Calculated properties

We ran r2SCAN+rVV10 on the etch step (*N)(*O)2Si(NH2) + HF(g) → (*N)(*O)2SiF + NH3(g) (HF replacing NH2, with a neighbouring group of the surface as the proton's relay) on amorphous Si2N2O with 1.7 NH2, 3.4 OH and 3.4 NH per nm² (at the Si that starts bonded to O at 1.63, O at 1.64, N at 1.71 and N at 1.72 Å, whose 1.71 Å bond breaks, 1.18 nm² cell) (remark: its edge-sharing tetrahedra may be unusually reactive; one patch of a glass that a learned potential made; one site of one small amorphous model; the surface is metastable, as it has a lower form) and found that its ΔE_ZPE (separated reactants → separated products) is 0.03 eV. We ran r2SCAN+rVV10 on the etch step (*Si)2(*SiF)SiF + Cl(g) → (*Si)2SiClF + *SiF• (Cl• breaking the Si-Si dimer bond) on silicon (100)-(2×1) with a single fluorine on each dimer atom (1.18 nm² surface cell) (remark: without the halogen atom's spin-orbit coupling) and found that its ZPE correction to the reaction energy (separated reactants → product) is 0.03 eV. When the reaction AlCl3(g) → AlCl2* + Cl* (dissociative adsorption; AlCl2 goes to the C atom and Cl to the Si atom) at two bonded surface atoms (bare Si and bare C) on otherwise H-covered 4H-SiC(11-20) (1.07 nm² cell) is calculated with r2SCAN+rVV10, the ZPE correction to the reaction energy, separated reactants to product is 0.06 eV. When the reaction Al-O + HCl → Al-Cl + H-O of one molecule with one Al-O bond in amorphous Zr2Al2O7 (at one 1.83 Å bond picked for a low product, with the attacked Al bonded to 5 O, and the leaving O to 2 Al and 1 Zr at angles of 111° and 127° to the bond) is calculated with r2SCAN+rVV10 (remark: a learned potential made the glass; other bonds change too; the molecule splits at another bond first; the attacked bond doesn't fully break), the zero-point energy correction to the reaction energy (relative to the free gas and the empty glass) is 0.16 eV.